Calculated properties

1. orthorhombic AgCd$_2$GaSe$_2$S$_2$ (#42): r²SCAN+D3(BJ)-ATM (remark: doubtful: it includes the strain energy of another functional's geometry) ΔE$_{mix}$ vs. I-42m AgCd$_2$GaS$_4$ and I-42m AgCd$_2$GaSe$_4$ 5.047 meV per atom
2. monoclinic AgCd$_2$GaSeS$_3$ (#8): DFT-LDA (remark: doubtful: it includes the strain energy of another functional's geometry) ΔE$_{mix}$ vs. I-42m AgCd$_2$GaS$_4$ and I-42m AgCd$_2$GaSe$_4$ 3.115 meV per atom